Computed values

With r²SCAN, we obtain for ScZr3O (space group Pm-3m) an electron-phonon resistivity at 300 K of 50.0 uOhm cm.
With PBEsol, we obtain for ScFe2 (space group Fd-3m) an electron-phonon resistivity at 300 K of 21.0 uOhm cm.
With r²SCAN, we obtain for ScAg2Al (space group Fm-3m) an electron-phonon resistivity at 300 K of 18.0 uOhm cm.
Calculations on ThFe₄Al₈ (space group I4/mmm) with PBEsol yield an electron-phonon resistivity at 300 K of 37.0 uOhm cm.
With r²SCAN, we obtain for HfTiN2 (space group R-3m) an electron-phonon resistivity at 300 K of 22.0 uOhm cm.
With r²SCAN, we obtain for Ho₂NiGe₆ (space group Amm2) an electron-phonon resistivity at 300 K of 39.0 uOhm cm.
Calculations on Sr₂Rh₂Zn₃ (space group C2/m) with r²SCAN yield an electron-phonon resistivity at 300 K of 26.0 uOhm cm.
With r²SCAN, we obtain for La2Mg4RuAg (space group Amm2) an electron-phonon resistivity at 300 K of 57.0 uOhm cm.
With r²SCAN, we obtain for Pd₂In₃ (space group P3̄m1) an electron-phonon resistivity at 300 K of 8.8 uOhm cm.
With PBEsol, we obtain for Fe₉Co₇ (space group Pm3̄m) an electron-phonon resistivity at 300 K of 2.4 uOhm cm.
With r²SCAN, we obtain for Ba₂PtIrN₂ (space group Pmmm) an electron-phonon resistivity at 300 K of 5.4 uOhm cm.
Calculations on TaRu₃ (space group P6̄m2) with PBEsol with spin–orbit coupling yield an electron-phonon resistivity at 300 K of 20.0 uOhm cm.